At the HSE06 level, H_O in a-InGaSnZnO (In:Ga:Sn:Zn = 2:1:1:2) (per-site values, averaged) (remark: a learned potential made the glass; not checked against measurements) shows a reaction energy of H2 gas with the vacancy to fill it, per H atom, charge 0 empty and +1 filled, Fermi level at the conduction band edge (CBM), negative if favorable of -0.45 eV and a reaction energy of H2 gas with the vacancy to fill it, per H atom, charge +2 empty and +1 filled, Fermi level at the conduction band edge (CBM), negative if favorable of -0.12 eV.